Simulation summary

## beta-germanium diselenide
HSE06 hybrid DFT results
calculated E_g: 2.44 eV
experiment: band gap 2.5 eV (crystalline)

## Ga2SnBi2 (space group I4/mmm)
RPBE results
remark: on (001)
C_dl (RPBE): 18.3 μF/cm²
potential of zero charge (RPBE): -0.83 V

## Sc3Zr4Ge6Te (space group Pmmn)
r2SCAN+rVV10 results
bulk modulus: 93 GPa

## triclinic CuWO4 (space group P-1), start: r²SCAN
spin-polarised G0W0 from r2SCAN results
lowest empty d level relative to the conduction band minimum (G0W0 on top of r²SCAN): 0.00 eV

## BaAu2SnSe4 (space group I222), (010) surface
r2SCAN meta-GGA results
ionization potential (IP): 5.87 eV

## Bi4MgO8 (space group P-1)
r2SCAN meta-GGA results
modulus of rigidity: 43 GPa
Young's modulus: 111 GPa

## ZrTiFeNiSb2 (space group R3m)
r2SCAN+rVV10 results
ΔE_f: -0.62 eV atom⁻¹

## LiMnSe2 (space group P-3m1), (10-10) facet
r2SCAN meta-GGA results
surface energy: 0.36 J m-2

## HfTaAuN (space group P-3m1)
r2SCAN meta-GGA results
crystal density: 15.59 g/cc
energy above the convex hull of competing phases: 161 meV per atom
cohesive energy per atom: 6.56 eV atom⁻¹
DOS at the Fermi level: 0.55 per eV per atom

## KSi2 (space group P-3m1)
r2SCAN meta-GGA results
ΔE_f: -0.01 eV atom⁻¹

## K2(SH)(SeH) (space group Pm), (100) facet, alternative termination
r2SCAN+rVV10 results
surface energy: 0.20 J m-2

## Cs6Br7 (space group P2/m)
r2SCAN+rVV10 results
crystal density: 4.37 g/cc
energy above the convex hull of competing phases: 15 meV per atom
cohesive energy per atom: 3.05 eV atom⁻¹

## Cr4BeB4 (space group C2/m), interstitial H
r2SCAN meta-GGA results
Δμ_tot of the cell upon incorporation of a single H atom: 0.16 μ_B

## Ti6GaC5Sb (space group P21/m)
r2SCAN meta-GGA results
ΔE_f: -0.87 eV atom⁻¹

## IrNb3Mo2Te8 (space group P1)
r2SCAN+rVV10 results
total magnetic moment per atom: 0.00 μ_B/atom

## NiPd2Te2 (space group P321), (01-12) facet, without spin polarization
r2SCAN meta-GGA results
surface energy: 0.58 J m-2